Q: What does PBEsol give for chalcopyrite GaAgS2 ((110) in-plane biaxial strain of +3%, no out-of-plane cell relaxation)?
A: The lowest Γ-point phonon frequency excluding acoustic modes (imaginary reported as negative) is 40.07 cm⁻¹.

Q: What does r2SCAN+D3(BJ) give for Zn2SnSe4 (space group I-4)?
A: The lowest Γ-point phonon frequency excluding acoustic modes (imaginary reported as negative) is 71.55 cm⁻¹.

Q: What does r2SCAN give for SnCd5S4Se2 (space group P-3m1, no. 164)?
A: The lowest Γ-point phonon frequency excluding acoustic modes (imaginary reported as negative) is 37.02 cm⁻¹.

Q: What does WC give for NiCaN (space group P4_2/mmc, no. 131)?
A: The lowest Γ-point phonon frequency excluding acoustic modes (imaginary reported as negative) is 116.4 cm⁻¹.